Simulation summary

## NbOI2-type TaOBrI monolayer, Br/I bridge-ordered, metals dimerized across Br, after relaxation of an initially polar structure
GGA-PBEsol results
remark: not checked against measurements; it has no polar well
lattice constant along the metal-oxygen chain axis: 3.854 Å
lattice constant along the halogen-bridged axis: 7.222 Å
thickness between its outer atomic planes: 4.20 Å
metal dimerization (long minus short metal-metal distance across the halogen bridges): 1.279 Å

## NbOI2-type NbOClI monolayer, Cl/I bridge-ordered, metals dimerized across Cl, after relaxation of an initially polar structure
r²SCAN results
remark: not checked against measurements
lattice constant along the metal-oxygen chain axis: 3.894 Å
lattice constant along the halogen-bridged axis: 7.214 Å
thickness between its outer atomic planes: 3.91 Å
metal dimerization (long minus short metal-metal distance across the halogen bridges): 1.327 Å
in-plane 2D polarization: 138 pC/m
effective charge of a metal atom over its polar displacement: 9.5 e